Simulation summary

| Formula | Space group | Functional | Result |
|---|---|---|---|
| triclinic BaP8 | #2 | r²SCAN shifted to the HSE06 gap | long-wavelength index of refraction 3.13; electronic contribution to the dielectric constant 9.79; 589 nm refractive index 3.78; zero-frequency electronic birefringence Δn(0) 0.233; optical anisotropy Δn (589 nm) 0.449; direct absorption onset at α = 1 μm⁻¹ 1.85 eV |
| tetragonal CaY2Bi2 | #127 | r²SCAN+rVV10 | average Bader volume of Ca 16.6 Å3; average Bader volume of Y 20.5 Å3; average Bader volume of Bi 44.2 Å3 |